First-principles data

| crystal | system | theory | remark | result |
|---|---|---|---|---|
| indium gallium oxide (amorphous, 1 In per 5 Ga) | Ga atom (bonded to 4 O at 1.84 to 1.91 Å) (the higher in coupling of 2 such), quenched structure 8, no defects | r2SCAN | such values missed their lab check; a learned potential made the glass | quadrupole coupling C_Q of ⁷¹Ga 17.3 MHz; field-gradient asymmetry η 0.57 |
| amorphous Ga2O3 | Ga atom (neighbours O at 1.86, 1.86 and 1.87 Å; H at 1.56 Å; nearest metal Ga at 2.96 Å; 1.56 Å from the defect) at an O vacancy holding one H (charge +1; as H on metal; the missing O was bonded to 3 Ga; nearest metals Ga at 1.9 Å, Ga at 2.2 Å, Ga at 2.2 Å, Ga at 3.2 Å and Ga at 3.4 Å) | LAK on r2SCAN geometries | such values missed their lab check; a learned potential made the glass | quadrupole coupling C_Q of ⁷¹Ga 32.9 MHz; field-gradient asymmetry η 0.55 |
| amorphous In-Ga-Zn-O (In:Ga:Zn = 1:4:1) | Ga atom (bonded to 5 O; to 6 O without the defect; 2.36 Å from the defect) at an O vacancy (charge 0; the missing O was bonded to 1 In, 1 Ga and 2 Zn; nearest metals Zn at 1.7 Å, In at 1.7 Å, Zn at 1.8 Å, Ga at 2.4 Å and Ga at 3.6 Å) | r2SCAN | such values missed their lab check; a learned potential made the glass | quadrupole coupling C_Q of ⁷¹Ga -13.1 MHz; field-gradient asymmetry η 0.60 |
| gallium zinc oxide (amorphous, 5 Ga per 1 Zn) | Ga atom (bonded to 5 O; 3.49 Å from the defect) at an O vacancy with one H 2.1 Å away (charge -1; as H on metal; the missing O was bonded to 3 Ga; the metals nearest to the vacant site are Ga at 1.5 Å, Ga at 1.7 Å, Ga at 2.5 Å, Ga at 3.5 Å and Zn at 3.5 Å) | HSE06 on r2SCAN geometries | such values missed their lab check; a learned potential made the glass; metals trap two of the electrons; the sign means little, as η is near 1 | quadrupole coupling C_Q of ⁷¹Ga -11.6 MHz |
| indium gallium oxide (amorphous, 2 In per 1 Ga) | Ga atom (bonded to 4 O; 3.53 Å from the defect) at an O vacancy (charge 0; the missing O was bonded to 1 In and 2 Ga; nearest metals Ga at 1.5 Å, In at 2.1 Å, Ga at 2.1 Å, In at 3.0 Å and In at 3.5 Å) | LAK on r2SCAN geometries | such values missed their lab check; a learned potential made the glass; the sign means little, as η is near 1 | quadrupole coupling C_Q of ⁷¹Ga 12.1 MHz |
| gallium zinc oxide (amorphous, 2 Ga per 1 Zn) | Ga atom (bonded to 4 O; 2.50 Å from the defect) at interstitial H (charge -1; as H on metal; nearest metals Zn at 1.7 Å, Zn at 1.7 Å, Ga at 2.5 Å, Ga at 3.1 Å and Ga at 3.3 Å) | HSE06 on r2SCAN geometries | such values missed their lab check; a learned potential made the glass; usually not the lowest form at this charge; includes a lasting rearrangement of the glass | quadrupole coupling C_Q of ⁷¹Ga -12.9 MHz |
| indium gallium oxide (amorphous, 1 In per 1 Ga) | Ga atom (bonded to 5 O; 2.59 Å from the defect) at interstitial H (charge -1; as a hydroxyl; nearest metals Ga at 2.6 Å, In at 2.7 Å, In at 2.9 Å, In at 2.9 Å and Ga at 2.9 Å) | HSE06 on r2SCAN geometries | such values missed their lab check; a learned potential made the glass; metals trap two of the electrons, and in HSE06 such forms are almost never as stable as charge +1 | quadrupole coupling C_Q of ⁷¹Ga -9.9 MHz |
| gallium zinc oxide (amorphous, 1 Ga per 2 Zn) | Ga atom (bonded to 4 O; 2.66 Å from the defect) at interstitial H (charge -1; as a hydroxyl; nearest metals Zn at 2.2 Å, Zn at 2.4 Å, Zn at 2.4 Å, Zn at 2.5 Å and Zn at 2.6 Å) | LAK on r2SCAN geometries | such values missed their lab check; a learned potential made the glass; metals trap two of the electrons, and in HSE06 such forms are almost never as stable as charge +1; includes a lasting rearrangement of the glass | quadrupole coupling C_Q of ⁷¹Ga 15.4 MHz |
| gallium zinc oxide (amorphous, 1 Ga per 1 Zn) | Ga atom (bonded to 4 O at 1.85 to 1.87 Å), quenched structure 5, no defects | r2SCAN | such values missed their lab check; a learned potential made the glass | quadrupole coupling C_Q of ⁷¹Ga 7.1 MHz; field-gradient asymmetry η 0.70 |
| amorphous In-Ga-Zn-O (In:Ga:Zn = 1:2:1) | Ga atom (neighbours O at 1.84, 1.85 and 1.91 Å; H at 1.64 Å; nearest metal Zn at 2.71 Å; 1.64 Å from the defect) at an O vacancy holding one H (charge +1; as H on metal; the missing O was bonded to 2 In and 1 Ga; nearest metals Ga at 1.9 Å, In at 2.3 Å, In at 2.3 Å, Zn at 3.0 Å and In at 3.7 Å) | LAK on r2SCAN geometries | such values missed their lab check; a learned potential made the glass | quadrupole coupling C_Q of ⁷¹Ga 15.8 MHz; field-gradient asymmetry η 0.54 |
| indium gallium oxide (amorphous, 1 In per 2 Ga) | Ga atom (bonded to 4 O; 3.82 Å from the defect) at an O vacancy (charge 0; the missing O was bonded to 1 In and 2 Ga; nearest metals Ga at 1.5 Å, In at 1.5 Å, Ga at 2.5 Å, Ga at 3.3 Å and In at 3.4 Å) | r2SCAN | such values missed their lab check; a learned potential made the glass | quadrupole coupling C_Q of ⁷¹Ga 10.7 MHz; field-gradient asymmetry η 0.33 |
| amorphous In-Ga-Zn-O (In:Ga:Zn = 3:1:2) | Ga atom (bonded to 4 O; 3.51 Å from the defect) at an O vacancy (charge +2; the missing O was bonded to 4 In; nearest metals In at 2.3 Å, In at 2.4 Å, In at 2.5 Å, In at 2.6 Å and Ga at 3.5 Å) | LAK on r2SCAN geometries | such values missed their lab check; a learned potential made the glass; the sign means little, as η is near 1 | quadrupole coupling C_Q of ⁷¹Ga 15.1 MHz |